Compound & Symmetry & Functional & Conduction-band-edge exchange splitting ΔE_ex [eV] \\
\hline
CrSBr & Pmmn & r²SCAN+rVV10 & 1.02 \\
spinel Fe₂MnO₄ & - & r²SCAN+U & 2.33 \\
cubic CrCs₂F₆ & Fm3̄m & r²SCAN+U & 1.49 \\
tetragonal CoMn₃Se₄ & I4̄2m & r²SCAN+rVV10 & 0.38 \\